Zr3Ni6Si5 (space group Pmmn) was studied in DFT-r2SCAN, where its formation energy equals -0.8 eV/atom.